| formula | space group | functional | density of electronic states g(E) within roughly 0.4 eV on either side of the Fermi level [states/eV per atom] |
|---|---|---|---|
| BaSr3Hg4In4 | Pm | BEEF-vdW | 0.543 |
| copper monosulfide (CuS) | F-43m | SCAN+rVV10 | 0.732 |